Ru(10-14) GB with O_i at site 1
functional: r²SCAN (VASP, on a learned potential's structure, cutoff ev: 450, mesh ang: 32, semicore: True)
energy of segregation per defect: -2.53 eV
grain boundary excess energy: 0.4 J/m²

a Σ3(111) grain boundary in Mo with S in hole 1
functional: r²SCAN (our DFT code, on a learned potential's structure, grain ang: 18, mesh ang: 32, relaxed ang: 11)
energy of segregation per defect: -2.22 eV
grain boundary excess energy: -0.0400 J/m²

Σ19(331) grain boundary in Ir with Si at interstitial site 1
functional: LDA (VASP, on a learned potential's structure, grain ang: 16, mesh ang: 48, relaxed ang: 10)
energy of segregation per defect: -1.34 eV
grain boundary excess energy: 0.28 J/m²

C-doped Mo Σ3(111) grain boundary (interstitial site 1, 2-fold supercell)
functional: r²SCAN
energy of segregation per defect: -2.38 eV
excess volume: 0.377 Å

a Σ5(310) grain boundary in Cu with C in hole 1
functional: r²SCAN (VASP, on a learned potential's structure, cutoff ev: 450, mesh ang: 32)
energy of segregation per defect: -0.6 eV
grain boundary excess energy: 0.49 J/m²

Ru(10-11) GB with C_i at site 3
functional: r²SCAN
energy of segregation per defect: -0.66 eV
excess volume: 0.464 Å

Σ9(221) GB in molybdenum containing a monovacancy at the large-volume site
functional: r²SCAN
energy of segregation per defect: -0.546 eV
grain boundary excess energy: 3.608 J/m²
excess volume: 0.847 Å

Ru (10-12) GB containing a vacancy at its loose site
functional: PET-MAD (a learned potential)
energy of segregation per defect: 0.12 eV
excess volume: 0.868 Å